First-principles data

Compound & Symmetry & Functional & Remark & Transverse elastic wave velocity in the polycrystal [km s⁻¹] & θ$_{D}$ from the mean sound velocity [K] \\
\hline
ordered Ga$_{0.4}$Al$_{0.6}$N & R3m, No. 160 & GGA-PBEsol & - & 5.048 & 754.7 \\
AlCuRu & I4mm, No. 107 & GGA-PBEsol & - & 2.851 & 407.1 \\
AlAgSeTe & Cc, No. 9 & GGA-PBEsol & - & 1.845 & 206.4 \\
TaMo2N & C2/m & HSE & - & 3.357 & 471.4 \\
Li2ZnSnSeTe3 & Cm & GGA-PBEsol & - & 1.585 & 173.1 \\
Nb2CoRh5 & I4/mmm & PET-OMat-S (machine-learned potential) & - & 3.513 & 477.0 \\
BaCa2Zn3O3S3 & R3 & LC-ωPBE & - & 2.923 & 369.2 \\
AlRhPdTa & I4/mmm, No. 139 & PET-OMAD-S (machine-learned potential) & - & 2.829 & 385.5 \\
Zn$_{3}$MgHg$_{2}$S$_{4}$Se$_{2}$ & Pm, No. 6 & MACE-MPA-0+D3(BJ) (machine-learned potential) & - & 1.795 & 211.8 \\
ordered Mg$_{0.8}$Zn$_{0.2}$S$_{0.4}$Te$_{0.4}$Se$_{0.2}$ & Cm, No. 8 & MACE-MPA-0 (machine-learned potential) & - & 2.271 & 251.4 \\
MnPd5P & P4/mmm & GGA-PBEsol & - & 2.661 & 364.4 \\
Co$_{2}$NiFeZr$_{8}$ & P422, No. 89 & EAM (force field) & doubtful: it relaxed to a cell whose proportions differ from the given one's by over 8% & 2.255 & 288.4 \\
AlGaAsN & P3m1, No. 156 & GGA-PBEsol & - & 2.758 & 362.0 \\
AlB$_{3}$PAs$_{3}$ & Pm, No. 6 & GGA-PBEsol & - & 4.337 & 577.1 \\
ScYO4 & Cm & GGA-PBEsol & - & 3.928 & 579.1 \\
ordered Ta$_{0.25}$Nb$_{1.75}$Pt & I4mm, No. 107 & PET-OMat-S (machine-learned potential) & - & 2.019 & 261.1 \\